At the rev-vdW-DF2 level, the reaction MoCl* → Mo* + Cl* on Mo(321) precovered with 7.2 Cl per nm² (1.11 nm² cell) (remark: this method missed its lab check on clean surfaces' barriers; the barrier may be far too high, as the path may not begin at the reactant's lowest pose; the saddle has no imaginary mode on a rigid slab; the layer rearranges into a higher form than its reference, and a lower one may exist) shows a transition-state energy relative to that on the clean surface, both referenced to the gas phase of 2.40 eV. At the PBEsol + Landauer transport level, the Σ13 (431)[-111] symmetric tilt grain boundary in fluorite CoSi2 (remark: the same calculation in r2SCAN missed its lab check on pure metals' clean boundaries) shows a RA of 1.98 fΩ m², a 1 − T̄ (T̄ = mean electron transmission probability) of 61.6 % and a specific Landauer conductance (per unit area) of 0.3114 ×10¹⁵ S/m². At the a collision-limit estimate on CCSD(T)//PBE0-D3(BJ) level, the gas-phase reaction PH2(NMe2) → PH2 + NMe2 (remark: not checked against measurements) shows a log10(k∞,max/s⁻¹) at 200 °C of -11.6, a log10(k∞,max/s⁻¹) at 300 °C of -6.4 and a log10(k∞,max/s⁻¹) at 400 °C of -2.7. At the RPBE on rescaled rev-vdW-DF2 geometries level, Zn_Sc in Al3Sc(111) (Al/Sc-terminated, site depth 0.2 Å) (remark: the same calculation in rev-vdW-DF2 missed its lab check on pure metals) shows a substitution energy E_sub (Zn on the Sc site, elemental solid reference states) of 1.68 eV and a segregation energy E_seg with respect to the same type of site at a depth of 4.9 Å (negative if this site is favoured) of -0.91 eV. At the HSE06 on r²SCAN geometries level, an O atom (bonded to 2 In and 2 Zn; 3.31 Å from the defect) at an O vacancy holding one H (charge +1; as H on metal; the missing O was bonded to 1 Ga and 2 Zn; nearest metals Ga at 1.9 Å, Zn at 2.0 Å, Zn at 2.3 Å, In at 3.0 Å and Ga at 3.4 Å) in amorphous mixed oxide of indium, gallium and zinc in the atomic proportions 5:1:3 (remark: such values missed their lab check; a learned potential made the glass) shows a C_Q (e²qQ/h) of ¹⁷O of 1.77 MHz. At the B2GP-PLYP-D3(BJ)//ωB97X-D3(BJ) level, gaseous TaEtCl3 (name: trichloro(ethyl)tantalum) (remark: not checked against measurements) shows a vertical ionization energy of 7.00 eV, an adiabatic ionisation potential (AIP) for forming the rearranged cation of 6.57 eV and a vertical EA of 1.00 eV. According to ωB97M-V//ωB97X-D3(BJ), gaseous CF2CFO (remark: not checked against measurements) has an adiabatic IE of 9.52 eV. At the r²SCAN+rVV10 with HSE06 band edges level, C in an interstitial position in alpha-arsenic selenide (with the pure elements as reservoirs) (remark: a lower state may be missing; not checked against measurements) shows a defect formation enthalpy with the Fermi energy at midgap of 2.98 eV and a stable charge state q at midgap EF of 0.00 e.